DFT results

1. LaAg$_5$Se$_4$ [C2/m, #12], (100) in-plane biaxial strain of -1.6%: HSE theoretical bandgap 0.46 eV
2. Ag$_3$InAl$_2$Se$_6$ [I2$_1$2$_1$2$_1$, #24]: HSE theoretical bandgap 1.77 eV